Simulation summary

tetragonal NdPt₃B (P4mm, tetragonal) / r2SCAN / average net Bader charge per Nd atom: 1.77 e / average net Bader charge per Pt atom: -0.70 e / average net Bader charge per B atom: 0.33 e
tetragonal Sr₃LaSi₈ (P4̄m2, tetragonal) / r2SCAN / atomic volume: 22.6 Å³/atom
Ni3Rh4Ir2 (C2/m) / r2SCAN / plasma frequency: 4.74 eV / RMS Fermi velocity: 3.03 ×10⁵ m/s / resistivity–mean free path product (ρλ): 7.47 ×10⁻¹⁶ Ω m² / minimum unscreened plasma frequency: 4.44 eV / ω_p,max: 4.96 eV / figure of merit ρλ along the optimal transport axis: 6.83 ×10⁻¹⁶ Ω m²
Tl2LaYSe4 (P2/m) / r2SCAN+rVV10 / electron effective mass for density of states calculations: 1.2 m₀ / N_c at room temperature: 3.3e+19 per cm³ / energy separation between the two lowest conduction bands: 0.09 eV / effective mass of a hole (m*_h): 0.33 m₀ / effective hole mass for density of states calculations: 0.34 m₀ / effective DOS N_v (T = 300 K): 5e+18 per cm³